Computed values

compound, space group, system, theory, remark, result
RhSi, "Pnma, No. 62", "Na diffusing interstitially, cell setting with b < a < c", r²SCAN, -, "net atomic charge of Na from Bader analysis, lowest-energy state 0.75 e; local magnetic moment on Na in the most stable configuration 0 μB; relaxation volume Ω_rel of the lowest-energy state 19.7 Å^3; closest Na-Si contact in the lowest-energy structure 2.39 Å; closest Na-Rh contact in the lowest-energy structure 2.40 Å"
diamond cubic Si, Fd-3m, "In on Si's site next to interstitial Ni, net spin 1 μB at charge 0 and 0 μB at charge -1, in a metastable form at charge -1", HISS, this method missed its lab check, ε(0/−) − Ev 1.04 eV; Ec − ε(0/−) 0.38 eV
"S-for-N substitution at an N dangling-bond site back-bonded to two Si, near the Si3N4/Si(001) interface", -, 0.4 Å into the a-Si3N4 from interface 1, TASK, one site in one model; one charge is only metastable; its depth differs with its charge; the same calculation in HSE06 missed its lab check, "Et − Ev (+2/0), Si -1.47 eV; Et − Ev (+1/0), Si -2.38 eV"
a-InGaO (In:Ga = 2:1), -, "Ga atom (bonded to 4 O; 3.11 Å from the defect) at interstitial H (charge -1; as H on metal; nearest metals Ga at 1.5 Å, In at 2.5 Å, Ga at 2.6 Å, Ga at 3.1 Å and In at 3.4 Å)", HSE06 on r2SCAN geometries, such values missed their lab check; a learned potential made the glass; usually not the lowest form at this charge; includes a lasting rearrangement of the glass, ⁷¹Ga quadrupole coupling constant (C_Q) 15.1 MHz